Simulation summary

YCuSb2 in P4/nmm by PBEsol → near-Fermi-level density of states (DOS, window half-width ≈ 0.2 eV) 0.301 states/eV per atom
La3Rh2In3 in P-1, neutral V_In defect (3-fold site), 32-atom simulation cell, with respect to the elemental phases by HSE06 (remark: doubtful: it includes the strain energy of another functional's geometry) → defect formation energy 2.3 eV
MnBiS2Cl in Pnma, neutral S_Bi defect, cell size N_atoms = 40 by PBEsol (remark: not the ground state) → cell spin magnetic moment 37 μ_B, largest atomic spin magnetic moment 4.346 μ_B
WV2O6 (001) in P42/mnm, 17.2 Å thin film by PBEsol (remark: doubtful: the cells may differ in a second way, such as a distortion that only some of them made, so their differences needn't come from the stated change) → magnetization M 0.2 μB/atom
K2CdO2 in Pbcn, (010) surface, 9.2 Å film by HISS → calculated direct gap Eg,dir 2.695 eV
hexagonal ZrO by PBEsol → near-Fermi-level density of states (DOS, window half-width ≈ 0.4 eV) 0.109 states/eV per atom
La3FeAl3Si2 in P-62m by r2SCAN → E_f -0.5 eV per atom
CuBiO2 in Immm, H substituting for O, 1 in 16 by HSE06 (remark: doubtful: it includes the strain energy of another functional's geometry) → substitution energy 3.5 eV